DFT results

Cs2CoSiO4 (Cmc21) by r2SCAN+U => magnetic moment 0.00 μB per atom
Zr2Au3 (P4/nmm) by PBEsol => magnetic moment 0.00 μB per atom